Calculated properties

1. Al4Ni5Mo [P4/mmm, #123], (001) in-plane biaxial strain of +1.5%: AM05 density of states N(E) averaged over approximately EF ± 0.2 eV 0.630 states/eV per atom, E_strained − E_unstrained 2.446 meV/atom, direction-averaged in-plane stress σip (positive for tension) 2.415 GPa
2. NbW2Te6 [Cm]: optB88-vdW density of states N(E) averaged over approximately EF ± 0.2 eV 0.492 states/eV per atom
3. TiPtSe4 [P2/m], at 1.5 GPa: r2SCAN+D3(BJ) density of states N(E) averaged over approximately EF ± 0.2 eV 0.177 states/eV per atom
4. Pt2Ag3 [I4/mmm]: LDA density of states N(E) averaged over approximately EF ± 0.2 eV 0.492 states/eV per atom
5. Co4FeNi5 [P4/mmm, #123]: LDA density of states N(E) averaged over approximately EF ± 0.2 eV 1.490 states/eV per atom, spin polarization ratio near the Fermi energy -78.02 %, maximum spin magnetic moment on a single atom 2.721 μ_B
6. InCu4Ca [F-43m, #216], at a pressure of 6 GPa: PBEsol density of states N(E) averaged over approximately EF ± 0.2 eV 0.451 states/eV per atom
7. Ni3Pt4Cu [P4/mmm]: HSE06 density of states N(E) averaged over approximately EF ± 0.2 eV 0.337 states/eV per atom, spin polarization ratio near the Fermi energy -29.88 %, maximum spin magnetic moment on a single atom 1.340 μ_B
8. Pd3Cu3Ga2 [Pmmm]: WC density of states N(E) averaged over approximately EF ± 0.2 eV 0.276 states/eV per atom